Simulation summary

formula	symmetry	system	theory	remark	ideal strength under isotropic triaxial tension (first maximum of the Cauchy stress) [GPa]	mean linear engineering strain corresponding to the ideal strength [%]
orthorhombic nickel monosilicide	Pnma, orthorhombic	MnP prototype, b < a < c setting, negative hydrostatic pressure	DFT-PBEsol	not checked against measurements; not well converged with the k-mesh, so an early peak may not be real; in r2SCAN an instability sets in before the peak	26.2	10